Calculated properties

r²SCAN gives the C-doped Σ3 (111)[1-10] coherent twin grain boundary of fcc Rh (interstitial solute, areal density 1.33 nm⁻²) (remark: the solute's site lies off the boundary plane) a shortest C-Rh contact of 2.00 Å, a Bader charge of the C solute of -0.59 e and a grain boundary expansion relative to the clean boundary, measured along the boundary normal of 0.06 Å.